{"compound": "[Au(C2H3O2)(H2O)3]²⁺(aq)", "system": "square planar, singlet, ligand bound by 1 carboxyl O; ligand, in any protonation state: acetate", "method": "B3LYP-D4/C-PCM with 12 explicit outer waters", "Au–O(ligand carboxyl) bond distance (mean) [Å]": 1.997, "average Au–OH₂ bond length [Å]": 2.005, "number of solute–H···OH₂ hydrogen bonds to the outer waters": 5, "number of HOH···solute hydrogen bonds from the outer waters": 1}